DFT results

## RuSnBaO₅ in R3m, #160
r2SCAN results
formation energy per atom: -1.9 eV/atom

## (210)-oriented Zn₂SiO₄-III surface in Pnma, #62
PBEsol results
ionization potential: 7.1 eV

## NaCl-type ThSb
r2SCAN+rVV10 results
shear modulus: 34.8 GPa
elastic modulus (E): 92.1 GPa

## ZrNiSe₅ in P1̄, #2
r2SCAN+rVV10 results
V/N: 23 Å³ per atom

## Pd₂CuF₆ in P2₁/c, #14
r2SCAN+rVV10 results
formation energy per atom: -1.5 eV/atom

## (010)-oriented Ga₃In₄P₃Se₆ surface in F222, #22
r2SCAN+rVV10 results
E_surf: 0.6 J/m2

## AlZr₆Ge in P2₁/m, #11
r2SCAN results
V/N: 21 Å³ per atom

## Fe₂Ba₃B₄C₄AsP in Aea2, #41
r2SCAN results
energy relative to competing phases: 114 meV atom⁻¹
DOS at the Fermi level: 0.08 per eV per atom

## Sc2GaB2 in Pmma
r2SCAN results
net spin moment: 0.0 μB/atom

## CrCu₄Se₅ in R3̄m, #166
r2SCAN+rVV10 results
formation energy per atom: -0.3 eV/atom

## Ta₄Ti₅N₇ in R3̄m, #166
r2SCAN results
formation energy per atom: -1.6 eV/atom

## AlB₈ in Pm, #6
r2SCAN results
remark: the magnetic order is undecided
net spin moment: 0.0 μB/atom